First-principles data

r2SCAN run on interstitial boron impurity at the (101) twin plane of NiSi (MnP prototype), solute coverage of 0.99 nm⁻² (remark: a lower structure may exist) finished: shortest B–Ni interatomic distance = 2.02 Å, shortest B–Si interatomic distance = 2.14 Å, Bader partial charge on the B solute = -0.51 e, grain boundary expansion relative to the clean boundary, measured along the boundary normal = 0.02 Å
r2SCAN+rVV10 run on SiHMe3 adsorbed on fluorinated monoclinic HfO2(001), with 7.6 bridging F per nm², molecular adsorption, coverage 0.95 nm⁻² (remark: one of several forms of this termination; the surface is metastable, as it has a lower form) finished: d_min(H_ads-Hf_surf) = 2.11 Å, largest change in Si-H bond length on adsorption = 0.025 Å, largest change in Si-C bond length on adsorption = -0.014 Å